Q: What does DD-RSH-CAM give for a neutral Sn-on-Cd antisite in CdSnGe2O7 (Imma) (44-atom cell)?
A: The computed widest gap in the density of states around EF is 1.943 eV and the computed occupied-unoccupied gap is 1.792 eV.

Q: What does MS1 give for YTlSSe (P63mc, hexagonal)?
A: The computed widest gap in the density of states around EF is 1.607 eV and the computed occupied-unoccupied gap is 1.607 eV.

Q: What does r²SCAN give for Zn incorporated on the Al sublattice (Zn_Al) (site 3 of 3) in GaAl5P6 (P-4m2, tetragonal) (1 in every 20 substituted)?
A: The computed widest gap in the density of states around EF is 1.722 eV and the computed occupied-unoccupied gap is 0.000 eV.

Q: What does r²SCAN+D3(BJ) give for Cu substituting for Ca in Ca2Ga2O5 (Ima2) (1 in 8)?
A: The computed widest gap in the density of states around EF is 1.521 eV and the computed occupied-unoccupied gap is 1.521 eV.

Task: estimate the PBEsol result for Ag incorporated on the Pd sublattice (Ag_Pd) in K2PdF3Cl (Amm2, orthorhombic) (1 in every 4 substituted) (remark: doubtful).
Answer: computed widest gap in the density of states around EF 1.655 eV

Q: What does HSE06 give for a neutral O vacancy (3-fold site) in BaVS2O8 (R-3) (36-atom cell)?
A: The computed widest gap in the density of states around EF is 4.008 eV, the computed occupied-unoccupied gap is 4.008 eV, the net spin magnetisation per cell is 9 μB and the maximum local spin moment is 2.462 μB.

Task: estimate the HSE06 result for Ru incorporated on the Sn sublattice (Ru_Sn) in rutile SnO2 (1 in every 8 substituted).
Answer: computed widest gap in the density of states around EF 2.440 eV, computed occupied-unoccupied gap 2.440 eV, net spin magnetisation per cell 2 μB and maximum local spin moment 1.366 μB
As measured, undoped SnO2 (rutile, P42/mnm) has a band gap of 3.7 eV.

Q: What does HSE06 give for Hf incorporated on the Bi sublattice (Hf_Bi) in BiRhF6 (R-3, rhombohedral) (1 in every 4 substituted)?
A: The computed widest gap in the density of states around EF is 2.243 eV, the computed occupied-unoccupied gap is 0.000 eV, the net spin magnetisation per cell is 1 μB and the maximum local spin moment is 0.266 μB.

Task: estimate the mBJ result for Ir substituting for Si in β-cristobalite SiO2 (I-42d) (25% Ir) (remark: doubtful).
Answer: computed widest gap in the density of states around EF 3.237 eV
As measured, undoped SiO2 (phase not stated) has a band gap of 9.0 eV (indirect).

Q: What does TASK give for ZnTe (F-43m)?
A: The computed widest gap in the density of states around EF is 2.590 eV and the computed occupied-unoccupied gap is 2.590 eV.
In the lab, ZnTe (F-43m) shows a band gap of 2.25 eV (cubic, 300 K).

Task: estimate the HSE06+D3(BJ) result for ZrTi2SnS8 (P3m1, trigonal).
Answer: computed widest gap in the density of states around EF 1.152 eV and computed occupied-unoccupied gap 1.152 eV

Task: estimate the HSE06 result for Tl incorporated on the Hg sublattice (Tl_Hg) in Mg3HgZn2Te6 (P3m1, trigonal) (1 in every 4 substituted) (remark: doubtful).
Answer: computed widest gap in the density of states around EF 0.460 eV, net spin magnetisation per cell 0.500 μB and maximum local spin moment 0.100 μB